HSE06 on r2SCAN geometries predicts that an O atom (bonded to 1 In, 1 Ga and 1 Zn; 2.71 Å from the defect) at interstitial H (charge -1; as H on metal; nearest metals Zn at 1.7 Å, In at 1.8 Å, Zn at 2.9 Å, Ga at 3.2 Å and In at 3.4 Å) in amorphous InGaZnO4 (cooled at 270 K/ps) (remark: such values missed their lab check; a learned potential made the glass; usually not the lowest form at this charge; includes a lasting rearrangement of the glass) has a ¹⁷O QCC (C_Q) of 4.32 MHz.